DFT results

Task: estimate the harmonic transition-state theory on rev-vdW-DF2 result for the decomposition of chemisorbed or physisorbed SiHI2 to surface-bound SiI2 and H on Ni/Si-terminated NiSi(111) (remark: this method missed its lab check on barriers; the surface itself rearranges; no saddle, as the path falls straight to the products).
Answer: log₁₀ of the forward rate constant kf (s⁻¹) at 200 °C 10.7, log₁₀ of the forward rate constant kf (s⁻¹) at 300 °C 11.2 and log₁₀ of the forward rate constant kf (s⁻¹) at 400 °C 11.4

Q: What does harmonic transition-state theory on r2SCAN+rVV10//rev-vdW-DF2 give for the reaction CF3C(O)O* → CF3* + CO2* on Rh(111) (remark: the same calculation in rev-vdW-DF2 missed its lab check on barriers; the slab's lower magnetic state isn't used)?
A: The log₁₀ of the forward rate constant kf (s⁻¹) at 200 °C is -4.8, the log₁₀ of the forward rate constant kf (s⁻¹) at 300 °C is -1.7, the log₁₀ of the forward rate constant kf (s⁻¹) at 400 °C is 0.6 and the log₁₀(k_−1/s⁻¹), reverse step, per site with θ = 1 for each reacting adsorbate, T = 300 °C is -3.3.

Q: What does harmonic transition-state theory on RPBE//rev-vdW-DF2 give for the reaction CHNH2* → CNH2* + H* on Al-terminated θ-CuAl2(001)?
A: The log₁₀ of the forward rate constant kf (s⁻¹) at 200 °C is -2.1, the log₁₀ of the forward rate constant kf (s⁻¹) at 300 °C is 0.8, the log₁₀ of the forward rate constant kf (s⁻¹) at 400 °C is 2.8 and the log₁₀(k_−1/s⁻¹), reverse step, per site with θ = 1 for each reacting adsorbate, T = 300 °C is 10.1.

Q: What does harmonic transition-state theory on rev-vdW-DF2 give for the surface step Al(CH3)* + H* → Al* + CH4* on the Al/Ni-terminated NiAl(110) surface (remark: this method missed its lab check on barriers)?
A: The log10(kf/s⁻¹) at 200 °C, per site at unit coverages is -6.9, the log10(kf/s⁻¹) at 300 °C, per site at unit coverages is -3.5, the log10(kf/s⁻¹) at 400 °C, per site at unit coverages is -1.1 and the log₁₀(k_−1/s⁻¹), reverse step, per site with θ = 1 for each reacting adsorbate, T = 300 °C is 1.6.

Task: estimate the harmonic transition-state theory on optB88-vdW//rev-vdW-DF2 result for NH2N* → NH2* + N* on Ir(111) (remark: the same calculation in rev-vdW-DF2 missed its lab check on barriers).
Answer: log₁₀ of the forward rate constant kf (s⁻¹) at 200 °C 7.3, log₁₀ of the forward rate constant kf (s⁻¹) at 300 °C 8.3, log₁₀ of the forward rate constant kf (s⁻¹) at 400 °C 9.0 and log₁₀(k_−1/s⁻¹), reverse step, per site with θ = 1 for each reacting adsorbate, T = 300 °C -0.1

Q: What does harmonic transition-state theory on r2SCAN+rVV10//rev-vdW-DF2 give for the reaction of adsorbed Hf(NH)I3 to give adsorbed Hf(HI)NI2 on a slab of HfN(100) terminated by Hf/N (remark: the same calculation in rev-vdW-DF2 missed its lab check on barriers; the program warned about an electronic state)?
A: The log₁₀ of the forward rate constant kf (s⁻¹) at 200 °C is -22.8, the log₁₀ of the forward rate constant kf (s⁻¹) at 300 °C is -16.4, the log₁₀ of the forward rate constant kf (s⁻¹) at 400 °C is -11.9 and the log10 kr (s⁻¹) for the reverse reaction at 300 °C is 10.8.

Q: What does harmonic transition-state theory on rev-vdW-DF2 give for the formation of Si* and Me-amd* from SiN(C(CH3)(NCH3))(CH3)* on the (0001) facet of Ru (Me-amd: N,N'-dimethylacetamidinate) (remark: this method missed its lab check on barriers)?
A: The log₁₀ of the forward rate constant kf (s⁻¹) at 200 °C is 10.2, the log₁₀ of the forward rate constant kf (s⁻¹) at 300 °C is 10.8, the log₁₀ of the forward rate constant kf (s⁻¹) at 400 °C is 11.3 and the log₁₀(k_−1/s⁻¹), reverse step, per site with θ = 1 for each reacting adsorbate, T = 300 °C is 8.0.

Task: estimate the harmonic transition-state theory on RPBE//rev-vdW-DF2 result for the reaction SiH2F* → SiH2* + F* on Mo(111).
Answer: log₁₀ of the forward rate constant kf (s⁻¹) at 200 °C 9.7, log₁₀ of the forward rate constant kf (s⁻¹) at 300 °C 10.3, log₁₀ of the forward rate constant kf (s⁻¹) at 400 °C 10.7 and log₁₀(k_−1/s⁻¹), reverse step, per site with θ = 1 for each reacting adsorbate, T = 300 °C 6.8

Q: What does harmonic transition-state theory on RPBE//rev-vdW-DF2 give for the reaction CH2NH2* → CH2* + NH2* on Ni-terminated δ-Ni2Si(100) (axes b < a < c)?
A: The log₁₀ of the forward rate constant kf (s⁻¹) at 200 °C is 2.3, the log₁₀ of the forward rate constant kf (s⁻¹) at 300 °C is 4.3, the log₁₀ of the forward rate constant kf (s⁻¹) at 400 °C is 5.7 and the log₁₀(k_−1/s⁻¹), reverse step, per site with θ = 1 for each reacting adsorbate, T = 300 °C is 2.0.

Q: What does harmonic transition-state theory on rev-vdW-DF2 give for the dissociation of adsorbed Nb(CO)2 into adsorbed Nb(CO) and CO on the Si-terminated NbSi2(10-12) surface (remark: this method missed its lab check on barriers; the barrier may be too low, as DFT didn't follow the whole path)?
A: The log₁₀ of the forward rate constant kf (s⁻¹) at 200 °C is 5.9, the log₁₀ of the forward rate constant kf (s⁻¹) at 300 °C is 7.0 and the log₁₀ of the forward rate constant kf (s⁻¹) at 400 °C is 7.8.

Task: estimate the harmonic transition-state theory on rev-vdW-DF2 result for the reaction SiHBr2* → SiHBr* + Br* on Si-terminated ZrSi2(021) (axes c < a < b) (remark: this method missed its lab check on barriers).
Answer: log₁₀ of the forward rate constant kf (s⁻¹) at 200 °C 8.2, log₁₀ of the forward rate constant kf (s⁻¹) at 300 °C 9.0, log₁₀ of the forward rate constant kf (s⁻¹) at 400 °C 9.6 and log₁₀(k_−1/s⁻¹), reverse step, per site with θ = 1 for each reacting adsorbate, T = 300 °C 2.2

Q: What does harmonic transition-state theory on r2SCAN+rVV10//rev-vdW-DF2 give for the process MoO(NH3)(a) → Mo(NH2)(OH)(a) on a β-Mo2N(001) slab terminated by Mo/N (remark: the same calculation in rev-vdW-DF2 missed its lab check on barriers)?
A: The log₁₀ of the forward rate constant kf (s⁻¹) at 200 °C is 1.6, the log₁₀ of the forward rate constant kf (s⁻¹) at 300 °C is 3.5 and the log₁₀ of the forward rate constant kf (s⁻¹) at 400 °C is 4.9.

Task: estimate the harmonic transition-state theory on RPBE//rev-vdW-DF2 result for the reaction CoCp2* → Co(cyclo[CCHCHCHCH])(Cp)* + H* on Al/Co-terminated CoAl(110) (remark: the program warned about an electronic state; the reactant is unbound in this method, so this means little).
Answer: log₁₀ of the forward rate constant kf (s⁻¹) at 200 °C 12.6, log₁₀ of the forward rate constant kf (s⁻¹) at 300 °C 12.8 and log₁₀ of the forward rate constant kf (s⁻¹) at 400 °C 12.9

Q: What does harmonic transition-state theory on rev-vdW-DF2 give for CO2* → CO* + O* on W(110) (remark: this method missed its lab check on barriers)?
A: The log₁₀ of the forward rate constant kf (s⁻¹) at 200 °C is 11.7, the log₁₀ of the forward rate constant kf (s⁻¹) at 300 °C is 12.0, the log₁₀ of the forward rate constant kf (s⁻¹) at 400 °C is 12.2, the log₁₀(k_−1/s⁻¹), reverse step, per site with θ = 1 for each reacting adsorbate, T = 300 °C is -2.2 and the log10 of the fraction of gas-phase collisions with the surface that lead to reaction at 300 °C is 0.0.

Task: estimate the harmonic transition-state theory on rev-vdW-DF2 result for the reaction MoH2(Cp)* → MoH2* + (Cp)* on Si-terminated Mo3Si(110) (remark: this method missed its lab check on barriers).
Answer: log₁₀ of the forward rate constant kf (s⁻¹) at 200 °C -12.1, log₁₀ of the forward rate constant kf (s⁻¹) at 300 °C -7.7, log₁₀ of the forward rate constant kf (s⁻¹) at 400 °C -4.6 and log₁₀(k_−1/s⁻¹), reverse step, per site with θ = 1 for each reacting adsorbate, T = 300 °C 6.9

Task: estimate the harmonic transition-state theory on RPBE//rev-vdW-DF2 result for Ta(CH3CH(CH2)CH3)(CH3)3Cl* + H* → Ta(CH3)3Cl* + CH3CH(CH3)CH3* on the Al-terminated Al3Ta(110) surface (remark: a lower minimum lies just before the saddle).
Answer: log10(kf/s⁻¹) at 200 °C, per site at unit coverages 8.3, log10(kf/s⁻¹) at 300 °C, per site at unit coverages 9.2 and log10(kf/s⁻¹) at 400 °C, per site at unit coverages 9.8